Simulation summary

## bare CoSi$_2$(111) slab whose topmost trilayer is Si–Co–Si, surface Si atom (bonded to 3 Co and 3 Si, and to O of the adsorbate; 0.1 Å above the adsorbate-free surface's top heavy atom) beside intact adsorbed acetone, adsorption density 0.91 nm⁻²
r2SCAN+rVV10 results
remark: a bond of the surface opens
shortest Si-Co bond distance: 2.21 Å
maximum Si–Co bond length: 2.37 Å
shortest Si–Si bond: 2.46 Å
length of the longest silicon–silicon bond: 2.58 Å
length of the Si-O bond to the adsorbed species: 1.67 Å